wurtzite Al0.67Sc0.33N with substitutional Si (2.08% of cations) and substitutional C (2.08% of anions), stress-free, one quasi-random Al31Sc16SiCN47 cell | r2SCAN (remark: not checked against measurements) | a-axis lattice parameter: 3.266 Å | lattice constant c: 5.002 Å